First-principles data

[DFT (r2SCAN)] Co21Ga2B6 (space group Fm-3m), (1 1 1) surface, outermost layer Ga, subsurface 3 B: electron work function = 5.23 eV
[r²SCAN+rVV10 with HSE06 band edges] barium hexathiohypodiphosphate (space group P2_1/c), P vacancy (V_P): ε(+/-) − Ev = 2.25 eV, Ec − ε(+/-) = 2.05 eV
[r²SCAN with HSE06 band edges] calcite-type zinc carbonate, Eu replacing Zn (Eu_Zn), defect formation energy minimized over growth conditions: E_form (EF at midgap) = 1.27 eV
[DFT (r2SCAN)] alpha-titanium, (10-10) surface, outermost layer Ti, subsurface Ti: vertical relaxation of surface titanium (negative towards the centre of the slab) = -0.09 Å
[DFT (r2SCAN)] copper(II) hexafluorotitanate (space group P-1), (0 1 0) surface, outermost layer F, subsurface 2 F: local magnetic moment of the topmost Cu atoms = 0.79 Bohr magnetons
[DFT (r2SCAN)] Gd3YO6 (space group R-3), (21-34) surface, ending in GdO2 over Gd, from the bulk band edges: conduction band minimum below the vacuum level = 0.77 eV
[DFT (r2SCAN)] ordered Hg0.5Zn0.5S (space group Pmc2_1), (1 0 0) surface, outermost layer HgS, subsurface ZnS, from the bulk band edges: ionization energy = 5.78 eV
[r²SCAN with HSE06 band edges] SrGa2O4 (space group P21/c), interstitial H: ε(+/-) − Ev = 4.06 eV, Ec − ε(+/-) = 0.87 eV